OFR2 predicts that cubic Nb6IrNi (Pm-3, #200) has a near-Fermi-level density of states (DOS, window half-width ≈ 0.2 eV) of 0.789 states/eV per atom.

hybrid DFT (HSE06) gives orthorhombic Zr3HfCN3 (Amm2, #38) (cell parameters taken from Zr3NbCN3) (remark: doubtful: the k-mesh, or the interpolation on it, may be too coarse) a near-Fermi-level density of states (DOS, window half-width ≈ 0.2 eV) of 0.240 states/eV per atom.

hybrid DFT (HSE06) gives monoclinic Ba2N2F (C2/c, #15) (remark: doubtful: a missing or small moment may come from starting with too little spin, or none) a near-Fermi-level density of states (DOS, window half-width ≈ 0.2 eV) of 0.137 states/eV per atom.

DFT (PBEsol) gives orthorhombic TiRh5 (Cmmm, #65) (uniaxial strain ∥ [001]: -2%) a near-Fermi-level density of states (DOS, window half-width ≈ 0.2 eV) of 1.070 states/eV per atom, an E_strained − E_unstrained of 4.887 meV per atom and a stress along the uniaxial loading direction (positive for tension) of -5.681 GPa.

r2SCAN+D3(BJ)-ATM+SOC predicts that orthorhombic Ti2W2C3 (Imm2, #44) has a near-Fermi-level density of states (DOS, window half-width ≈ 0.2 eV) of 0.370 states/eV per atom.

DFT (PBEsol) predicts that trigonal Hf3GeSn2 (P3m1, #156) (cell parameters taken from Pb3GeSn2) (remark: doubtful: a control may not isolate what it is meant to, or may not be quite as described) has a near-Fermi-level density of states (DOS, window half-width ≈ 0.2 eV) of 1.117 states/eV per atom.

optB88-vdW gives tetragonal Cd4Cu (I4/mmm, #139) a near-Fermi-level density of states (DOS, window half-width ≈ 0.2 eV) of 0.350 states/eV per atom.

WC predicts that AgYAl4 (Immm) has a near-Fermi-level density of states (DOS, window half-width ≈ 0.2 eV) of 0.404 states/eV per atom.

hybrid DFT (HSE06) predicts that orthorhombic InGa2Si (Pmmm, #47) (cell parameters taken from InGa2Al) (remark: doubtful: the k-mesh, or the interpolation on it, may be too coarse) has a near-Fermi-level density of states (DOS, window half-width ≈ 0.2 eV) of 0.408 states/eV per atom and a Fermi-surface average of vF of 9.458 10⁵ m/s.

DFT (r2SCAN) predicts that orthorhombic ordered Sr0.5Ca0.5Ag (Amm2, #38) has a near-Fermi-level density of states (DOS, window half-width ≈ 0.2 eV) of 0.582 states/eV per atom, a Fermi-surface average of vF of 5.449 10⁵ m/s, a free-carrier plasma energy averaged over all directions of 4.554 eV and a direction-averaged resistivity scaling figure of merit (ρ0λ) of 15.60 10⁻¹⁶ Ω m².

revTPSS gives orthorhombic chromium tetraboride (Immm, #71) (uniaxial strain ∥ [100]: +0.8%) a near-Fermi-level density of states (DOS, window half-width ≈ 0.2 eV) of 0.116 states/eV per atom.

rev-vdW-DF2 predicts that tetragonal PtRhB2 (I-4m2, #119) has a near-Fermi-level density of states (DOS, window half-width ≈ 0.2 eV) of 0.497 states/eV per atom and a Fermi-surface average of vF of 4.628 10⁵ m/s.